Computed values

TASK predicts that AlIn3NSb3 (Cm) has a density of states within about 0.2 eV of the Fermi level of 0.269 states/eV per atom.
TM predicts that Ni6HfAl (P-6m2) has a calculated band gap of 0.00 eV.
r2SCAN meta-GGA gives InNaFr2F6 (Fm-3m) a volume of 18.3 Å³ per atom.
r2SCAN meta-GGA gives W4La2SiGe3C2 (I4mm) (+1.6% uniaxial strain along [110], other dimensions held) (remark: without LO-TO splitting) a top optical phonon of 729 cm⁻¹.
DFT (PBEsol) predicts that YN (P63/mmc) has a calculated band gap of 0.61 eV. Experiment gives YN (Fm-3m) a band gap of 1.5 eV.
optB88-vdW gives SrSbAs (P3m1) (remark: doubtful) a mean Fermi velocity of 6.248 10⁵ m/s.
rVV10 predicts that Mn2MgO8 (P-3m1) (remark: without LO-TO splitting) has a top optical phonon of 981 cm⁻¹.
DFT-LDA gives ScRuNiIn (F-43m) a density of states within about 0.2 eV of the Fermi level of 0.332 states/eV per atom, a mean Fermi velocity of 3.780 10⁵ m/s, a shear modulus (Hill average) of 68.41 GPa, a Young's modulus (Hill average) of 181.0 GPa, an elastic constant C11 of 234.4 GPa and an elastic constant C12 of 138.7 GPa.
DFT-LDA predicts that Co6Ti4MgLu (I4/mmm) has a density of states within about 0.4 eV of the Fermi level of 0.920 states/eV per atom and a largest spin moment on one atom of 0.000 μB.
r2SCAN+SOC predicts that TlRb2KCl6 (R-3) has an energy of formation of -1.73 eV per atom.
r2SCAN+D3(BJ) gives ZnYAsS (R-3m) a density of 5.026 g/cm³, a mean distance to the nearest neighbour of 2.584 Å, a lattice constant a of 4.233 Å, a lattice constant c of 33.38 Å and a mean distance from the As site to its 4 nearest neighbours of 2.554 Å.
PET-OMat-S (machine-learned potential) predicts that Ga3AlNAs3 (Pmm2) has a volume of 20.2 Å³ per atom.